Simulation summary

RPBE//r²SCAN+rVV10 gives the reaction CH3* + H* → CH4(g) (recombinative desorption) at two bonded surface atoms (In-CH3 and Sb-H) on otherwise unpassivated InSb(110) surface (periodic surface cell, 1.80 nm²) (remark: r2SCAN+rVV10 missed its lab check on barriers) an activation energy barrier (E_a) of 1.27 eV and a ΔE‡_rev (adsorbed products) of 2.26 eV.